| formula | space group | theory | remark | result |
|---|---|---|---|---|
| ScZrP$_{2}$ | R$\bar{3}$m, #166 | DFT-PBEsol | - | direction-averaged ρλ 12.83 10⁻¹⁶ Ω m²; basal-plane ρλ 12.50 10⁻¹⁶ Ω m²; ρλ figure of merit for c-axis transport 13.54 10⁻¹⁶ Ω m²; Voigt-Reuss-Hill Poisson ratio ν$_{VRH}$ 0.245; aggregate compressional wave velocity V$_{P}$ 7.029 km s⁻¹; transverse sound velocity v$_{t}$ of the polycrystalline aggregate 4.085 km s⁻¹ |
| VAlC$_{2}$ | P3m1, #156 | DFT-PBEsol | - | direction-averaged ρλ 14.28 10⁻¹⁶ Ω m²; basal-plane ρλ 15.39 10⁻¹⁶ Ω m²; ρλ figure of merit for c-axis transport 12.47 10⁻¹⁶ Ω m²; Voigt-Reuss-Hill Poisson ratio ν$_{VRH}$ 0.332; aggregate compressional wave velocity V$_{P}$ 8.445 km s⁻¹; transverse sound velocity v$_{t}$ of the polycrystalline aggregate 4.236 km s⁻¹ |
| Sc$_{2}$N | R$\bar{3}$m, #166 | DFT-PBEsol | - | direction-averaged ρλ 14.55 10⁻¹⁶ Ω m²; basal-plane ρλ 10.96 10⁻¹⁶ Ω m²; ρλ figure of merit for c-axis transport 42.17 10⁻¹⁶ Ω m²; energy relative to the P63mc phase 3.47 meV atom⁻¹; Voigt-Reuss-Hill Poisson ratio ν$_{VRH}$ 0.297; aggregate compressional wave velocity V$_{P}$ 6.763 km s⁻¹ |
| HfZrPdZn | P4mm, #99 | DFT-PBEsol | - | direction-averaged ρλ 11.77 10⁻¹⁶ Ω m²; basal-plane ρλ 12.54 10⁻¹⁶ Ω m²; ρλ figure of merit for c-axis transport 10.49 10⁻¹⁶ Ω m²; Voigt-Reuss-Hill Poisson ratio ν$_{VRH}$ 0.379; aggregate compressional wave velocity V$_{P}$ 4.198 km s⁻¹; transverse sound velocity v$_{t}$ of the polycrystalline aggregate 1.856 km s⁻¹ |
| NbCu$_{2}$ | P6/mmm, #191 | DFT-PBEsol | - | direction-averaged ρλ 15.55 10⁻¹⁶ Ω m²; basal-plane ρλ 29.33 10⁻¹⁶ Ω m²; ρλ figure of merit for c-axis transport 8.017 10⁻¹⁶ Ω m²; Voigt-Reuss-Hill Poisson ratio ν$_{VRH}$ 0.290; aggregate compressional wave velocity V$_{P}$ 5.779 km s⁻¹; transverse sound velocity v$_{t}$ of the polycrystalline aggregate 3.142 km s⁻¹ |
| IrCu$_{2}$Zn | I4/mmm, #139 | DFT-PBEsol | - | direction-averaged ρλ 10.23 10⁻¹⁶ Ω m²; basal-plane ρλ 10.68 10⁻¹⁶ Ω m²; ρλ figure of merit for c-axis transport 9.441 10⁻¹⁶ Ω m²; Voigt-Reuss-Hill Poisson ratio ν$_{VRH}$ 0.375; aggregate compressional wave velocity V$_{P}$ 4.611 km s⁻¹; transverse sound velocity v$_{t}$ of the polycrystalline aggregate 2.064 km s⁻¹ |
| InSi$_{2}$ | R$\bar{3}$m, #166 | DFT-PBEsol | - | direction-averaged ρλ 12.18 10⁻¹⁶ Ω m²; basal-plane ρλ 17.39 10⁻¹⁶ Ω m²; ρλ figure of merit for c-axis transport 7.608 10⁻¹⁶ Ω m²; Voigt-Reuss-Hill Poisson ratio ν$_{VRH}$ 0.289; aggregate compressional wave velocity V$_{P}$ 4.572 km s⁻¹; transverse sound velocity v$_{t}$ of the polycrystalline aggregate 2.489 km s⁻¹ |
| Rh$_{2}$PdGa | I4/mmm, #139 | DFT-PBEsol | - | direction-averaged ρλ 8.700 10⁻¹⁶ Ω m²; basal-plane ρλ 7.537 10⁻¹⁶ Ω m²; ρλ figure of merit for c-axis transport 12.59 10⁻¹⁶ Ω m²; Voigt-Reuss-Hill Poisson ratio ν$_{VRH}$ 0.357; aggregate compressional wave velocity V$_{P}$ 5.298 km s⁻¹; transverse sound velocity v$_{t}$ of the polycrystalline aggregate 2.498 km s⁻¹ |
| CaNiCu$_{2}$ | R3m, #160 | DFT-PBEsol | - | direction-averaged ρλ 11.93 10⁻¹⁶ Ω m²; basal-plane ρλ 9.715 10⁻¹⁶ Ω m²; ρλ figure of merit for c-axis transport 21.95 10⁻¹⁶ Ω m²; Voigt-Reuss-Hill Poisson ratio ν$_{VRH}$ 0.298; aggregate compressional wave velocity V$_{P}$ 4.596 km s⁻¹; transverse sound velocity v$_{t}$ of the polycrystalline aggregate 2.467 km s⁻¹ |
| HfTiMoCu | P4mm | DFT-PBEsol | - | direction-averaged ρλ 9.175 10⁻¹⁶ Ω m²; basal-plane ρλ 8.489 10⁻¹⁶ Ω m²; ρλ figure of merit for c-axis transport 10.94 10⁻¹⁶ Ω m²; Voigt-Reuss-Hill Poisson ratio ν$_{VRH}$ 0.343; aggregate compressional wave velocity V$_{P}$ 4.713 km s⁻¹; transverse sound velocity v$_{t}$ of the polycrystalline aggregate 2.302 km s⁻¹ |
| La$_{3}$YO | Pm$\bar{3}$m, #221 | DFT-PBEsol | - | direction-averaged ρλ 13.68 10⁻¹⁶ Ω m²; Voigt-Reuss-Hill Poisson ratio ν$_{VRH}$ 0.261; aggregate compressional wave velocity V$_{P}$ 3.939 km s⁻¹; transverse sound velocity v$_{t}$ of the polycrystalline aggregate 2.240 km s⁻¹; Debye temperature from elastic constants 248.9 K |
| AgTaCu$_{2}$ | P$\bar{6}$m2, #187 | DFT-PBEsol | - | direction-averaged ρλ 9.362 10⁻¹⁶ Ω m²; basal-plane ρλ 7.910 10⁻¹⁶ Ω m²; ρλ figure of merit for c-axis transport 14.79 10⁻¹⁶ Ω m²; Voigt-Reuss-Hill Poisson ratio ν$_{VRH}$ 0.374; aggregate compressional wave velocity V$_{P}$ 4.178 km s⁻¹; transverse sound velocity v$_{t}$ of the polycrystalline aggregate 1.876 km s⁻¹ |
| Zr2TiRh | P4/mmm | DFT-PBEsol | - | direction-averaged ρλ 8.705 10⁻¹⁶ Ω m²; basal-plane ρλ 8.065 10⁻¹⁶ Ω m²; ρλ figure of merit for c-axis transport 10.35 10⁻¹⁶ Ω m²; Voigt-Reuss-Hill Poisson ratio ν$_{VRH}$ 0.350; aggregate compressional wave velocity V$_{P}$ 5.083 km s⁻¹; transverse sound velocity v$_{t}$ of the polycrystalline aggregate 2.443 km s⁻¹ |
| Pt$_{2}$AgB | P$\bar{3}$m1, #164 | DFT-PBEsol | - | direction-averaged ρλ 14.56 10⁻¹⁶ Ω m²; basal-plane ρλ 17.10 10⁻¹⁶ Ω m²; ρλ figure of merit for c-axis transport 11.23 10⁻¹⁶ Ω m²; Voigt-Reuss-Hill Poisson ratio ν$_{VRH}$ 0.405; aggregate compressional wave velocity V$_{P}$ 3.854 km s⁻¹; transverse sound velocity v$_{t}$ of the polycrystalline aggregate 1.537 km s⁻¹ |
| BaSrPdAl | R3m | DFT-PBEsol | - | direction-averaged ρλ 19.11 10⁻¹⁶ Ω m²; basal-plane ρλ 16.59 10⁻¹⁶ Ω m²; ρλ figure of merit for c-axis transport 27.50 10⁻¹⁶ Ω m²; Voigt-Reuss-Hill Poisson ratio ν$_{VRH}$ 0.405; aggregate compressional wave velocity V$_{P}$ 2.451 km s⁻¹; transverse sound velocity v$_{t}$ of the polycrystalline aggregate 0.979 km s⁻¹ |
| AgScZr$_{2}$ | P4mm, #99 | DFT-PBEsol | - | direction-averaged ρλ 12.73 10⁻¹⁶ Ω m²; basal-plane ρλ 11.45 10⁻¹⁶ Ω m²; ρλ figure of merit for c-axis transport 16.40 10⁻¹⁶ Ω m²; Voigt-Reuss-Hill Poisson ratio ν$_{VRH}$ 0.324; aggregate compressional wave velocity V$_{P}$ 4.582 km s⁻¹; transverse sound velocity v$_{t}$ of the polycrystalline aggregate 2.340 km s⁻¹ |
| YScZr | P3m1, #156 | DFT-PBEsol | - | direction-averaged ρλ 13.94 10⁻¹⁶ Ω m²; basal-plane ρλ 11.34 10⁻¹⁶ Ω m²; ρλ figure of merit for c-axis transport 25.82 10⁻¹⁶ Ω m²; Voigt-Reuss-Hill Poisson ratio ν$_{VRH}$ 0.287; aggregate compressional wave velocity V$_{P}$ 4.432 km s⁻¹; transverse sound velocity v$_{t}$ of the polycrystalline aggregate 2.422 km s⁻¹ |
| Ba$_{2}$AuSi | R3m, #160 | DFT-PBEsol | doubtful: two programs disagree under PBEsol | direction-averaged ρλ 25.91 10⁻¹⁶ Ω m²; basal-plane ρλ 21.86 10⁻¹⁶ Ω m² |
| NbSiC$_{2}$ | R3m, #160 | DFT-PBEsol | - | direction-averaged ρλ 13.67 10⁻¹⁶ Ω m²; basal-plane ρλ 14.58 10⁻¹⁶ Ω m²; ρλ figure of merit for c-axis transport 12.15 10⁻¹⁶ Ω m²; Voigt-Reuss-Hill Poisson ratio ν$_{VRH}$ 0.327; aggregate compressional wave velocity V$_{P}$ 7.856 km s⁻¹; transverse sound velocity v$_{t}$ of the polycrystalline aggregate 3.987 km s⁻¹ |
| RbSrMg4 | F-43m | DFT-PBEsol | - | direction-averaged ρλ 16.88 10⁻¹⁶ Ω m²; Voigt-Reuss-Hill Poisson ratio ν$_{VRH}$ 0.267; aggregate compressional wave velocity V$_{P}$ 3.997 km s⁻¹; transverse sound velocity v$_{t}$ of the polycrystalline aggregate 2.253 km s⁻¹; Debye temperature from elastic constants 233.6 K |
| V2W3 | R-3m | DFT-r2SCAN | doubtful | direction-averaged ρλ 9.865 10⁻¹⁶ Ω m² |
| RuIrGa$_{2}$ | P4/mmm, #123 | DFT-PBEsol | - | direction-averaged ρλ 10.46 10⁻¹⁶ Ω m²; basal-plane ρλ 10.46 10⁻¹⁶ Ω m²; ρλ figure of merit for c-axis transport 10.48 10⁻¹⁶ Ω m²; Voigt-Reuss-Hill Poisson ratio ν$_{VRH}$ 0.310; aggregate compressional wave velocity V$_{P}$ 5.315 km s⁻¹; transverse sound velocity v$_{t}$ of the polycrystalline aggregate 2.788 km s⁻¹ |
| Sc$_{2}$TeSe | P$\bar{6}$m2, #187 | DFT-PBEsol | - | direction-averaged ρλ 20.16 10⁻¹⁶ Ω m²; basal-plane ρλ 23.07 10⁻¹⁶ Ω m²; ρλ figure of merit for c-axis transport 16.10 10⁻¹⁶ Ω m²; Voigt-Reuss-Hill Poisson ratio ν$_{VRH}$ 0.261; aggregate compressional wave velocity V$_{P}$ 4.999 km s⁻¹; transverse sound velocity v$_{t}$ of the polycrystalline aggregate 2.843 km s⁻¹ |
| YAlGa | P$\bar{6}$m2, #187 | DFT-PBEsol | doubtful: it relaxed to a cell whose proportions differ from the given one's by over 8% | direction-averaged ρλ 15.98 10⁻¹⁶ Ω m²; basal-plane ρλ 19.25 10⁻¹⁶ Ω m²; ρλ figure of merit for c-axis transport 11.93 10⁻¹⁶ Ω m²; Voigt-Reuss-Hill Poisson ratio ν$_{VRH}$ 0.206; aggregate compressional wave velocity V$_{P}$ 5.538 km s⁻¹; transverse sound velocity v$_{t}$ of the polycrystalline aggregate 3.368 km s⁻¹ |
| HfTiAgCu | P4mm | DFT-PBEsol | - | direction-averaged ρλ 12.08 10⁻¹⁶ Ω m²; basal-plane ρλ 10.76 10⁻¹⁶ Ω m²; ρλ figure of merit for c-axis transport 16.01 10⁻¹⁶ Ω m²; Voigt-Reuss-Hill Poisson ratio ν$_{VRH}$ 0.301; aggregate compressional wave velocity V$_{P}$ 4.671 km s⁻¹; transverse sound velocity v$_{t}$ of the polycrystalline aggregate 2.492 km s⁻¹ |
| Ti$_{2}$AuZn | I4/mmm, #139 | DFT-PBEsol | - | direction-averaged ρλ 6.826 10⁻¹⁶ Ω m²; basal-plane ρλ 5.536 10⁻¹⁶ Ω m²; ρλ figure of merit for c-axis transport 12.79 10⁻¹⁶ Ω m²; Voigt-Reuss-Hill Poisson ratio ν$_{VRH}$ 0.370; aggregate compressional wave velocity V$_{P}$ 4.513 km s⁻¹; transverse sound velocity v$_{t}$ of the polycrystalline aggregate 2.049 km s⁻¹ |
| LaAuNiZn | R3m, #160 | DFT-PBEsol | - | direction-averaged ρλ 13.52 10⁻¹⁶ Ω m²; basal-plane ρλ 11.63 10⁻¹⁶ Ω m²; ρλ figure of merit for c-axis transport 20.02 10⁻¹⁶ Ω m²; Voigt-Reuss-Hill Poisson ratio ν$_{VRH}$ 0.348; aggregate compressional wave velocity V$_{P}$ 3.675 km s⁻¹; transverse sound velocity v$_{t}$ of the polycrystalline aggregate 1.773 km s⁻¹ |
| AuNiSb2 | P-3m1 | DFT-PBEsol | - | direction-averaged ρλ 11.46 10⁻¹⁶ Ω m²; basal-plane ρλ 10.17 10⁻¹⁶ Ω m²; ρλ figure of merit for c-axis transport 15.35 10⁻¹⁶ Ω m²; Voigt-Reuss-Hill Poisson ratio ν$_{VRH}$ 0.372; aggregate compressional wave velocity V$_{P}$ 3.814 km s⁻¹; transverse sound velocity v$_{t}$ of the polycrystalline aggregate 1.723 km s⁻¹ |
| PdNiSn2 | P4/mmm | DFT-PBEsol | - | direction-averaged ρλ 9.319 10⁻¹⁶ Ω m²; basal-plane ρλ 9.649 10⁻¹⁶ Ω m²; ρλ figure of merit for c-axis transport 8.722 10⁻¹⁶ Ω m²; Voigt-Reuss-Hill Poisson ratio ν$_{VRH}$ 0.461; aggregate compressional wave velocity V$_{P}$ 3.704 km s⁻¹; transverse sound velocity v$_{t}$ of the polycrystalline aggregate 0.994 km s⁻¹ |
| Ir$_{2}$RhCu | I$\bar{4}$m2, #119 | DFT-PBEsol | - | direction-averaged ρλ 6.471 10⁻¹⁶ Ω m²; basal-plane ρλ 5.305 10⁻¹⁶ Ω m²; ρλ figure of merit for c-axis transport 11.54 10⁻¹⁶ Ω m²; Voigt-Reuss-Hill Poisson ratio ν$_{VRH}$ 0.301; aggregate compressional wave velocity V$_{P}$ 5.366 km s⁻¹; transverse sound velocity v$_{t}$ of the polycrystalline aggregate 2.861 km s⁻¹ |
| PtCuAl$_{2}$ | I4/mmm, #139 | DFT-PBEsol | - | direction-averaged ρλ 10.57 10⁻¹⁶ Ω m²; basal-plane ρλ 10.68 10⁻¹⁶ Ω m²; ρλ figure of merit for c-axis transport 10.37 10⁻¹⁶ Ω m²; Voigt-Reuss-Hill Poisson ratio ν$_{VRH}$ 0.402; aggregate compressional wave velocity V$_{P}$ 4.778 km s⁻¹; transverse sound velocity v$_{t}$ of the polycrystalline aggregate 1.935 km s⁻¹ |
| NbCu2Al | P4mm | DFT-PBEsol | - | direction-averaged ρλ 12.37 10⁻¹⁶ Ω m²; basal-plane ρλ 11.22 10⁻¹⁶ Ω m²; ρλ figure of merit for c-axis transport 15.52 10⁻¹⁶ Ω m²; Voigt-Reuss-Hill Poisson ratio ν$_{VRH}$ 0.313; aggregate compressional wave velocity V$_{P}$ 5.792 km s⁻¹; transverse sound velocity v$_{t}$ of the polycrystalline aggregate 3.024 km s⁻¹ |